First-principles data

| Formula | Symmetry | Functional | Result |
|---|---|---|---|
| Ni(H2PO4)2·2H2O | P2_1/c | r2SCAN+U+rVV10 | hole effective density of states (Nv) at 300 K 3.4e+20 cm⁻³; splitting between the top valence band and the next same-spin band 0.07 eV |
| nickel iron oxide (NiFeO3) | R3 | r2SCAN+U | hole effective density of states (Nv) at 300 K 5.9e+20 cm⁻³; splitting between the top valence band and the next same-spin band 0.06 eV; absolute VBM↑–VBM↓ separation 0.07 eV |
| K2NpBr2Cl4 | C2/m | r2SCAN+rVV10 | hole effective density of states (Nv) at 300 K 8.6e+20 cm⁻³; splitting between the top valence band and the next same-spin band 0.00 eV; absolute VBM↑–VBM↓ separation 0.97 eV |
| TiVF6 | Fm-3m | r2SCAN+U | hole effective density of states (Nv) at 300 K 2.4e+21 cm⁻³; splitting between the top valence band and the next same-spin band 0.00 eV |
| lithium barium copper fluoride (Li4BaCu3F12) | Im-3 | r²SCAN | hole effective density of states (Nv) at 300 K 2e+21 cm⁻³; splitting between the top valence band and the next same-spin band 0.00 eV; absolute VBM↑–VBM↓ separation 0.26 eV |
| potassium iron plutonium oxide (K2FePuO6) | Fm-3m | r2SCAN+U | hole effective density of states (Nv) at 300 K 6.4e+20 cm⁻³; splitting between the top valence band and the next same-spin band 0.00 eV; absolute VBM↑–VBM↓ separation 0.11 eV |
| C30H24CuN6O10S2 | P-1 | r2SCAN+rVV10 | hole effective density of states (Nv) at 300 K 6.1e+20 cm⁻³; splitting between the top valence band and the next same-spin band 0.07 eV; absolute VBM↑–VBM↓ separation 0.02 eV |
| sodium europium chloride (NaEuCl4) | P2/c | r2SCAN+rVV10 | hole effective density of states (Nv) at 300 K 9.1e+19 cm⁻³; splitting between the top valence band and the next same-spin band 0.02 eV; absolute VBM↑–VBM↓ separation 0.17 eV |